Computed values

r2SCAN predicts that an orthorhombic cobalt diselenide(010) slab (film thickness 11.4 Å) has a mean nearest-neighbour distance of 2.319 Å, a film thickness t from the outermost nuclear positions of 10.40 Å and a minimum interatomic distance of 2.236 Å.

SevenNet-l3i5 (machine-learned potential) gives a substitutional aluminum impurity at the germanium site (Al_Ge) (site 2 of 4) in Sn₃Ge₄S₃Se₄ (space group Cm) (1 out of 12) (remark: doubtful: it relaxed to a cell whose proportions differ from the given one's by over 8%) a ΔE_sub of -0.65 eV.

LDA gives Co₈MoNb₃ (space group Cm) a near-Fermi-level density of states (DOS, window half-width ≈ 0.4 eV) of 1.506 states/eV per atom.

r2SCAN predicts that InCdLiTeSe₂ (space group P1) has an electron band mass of 0.17 m₀.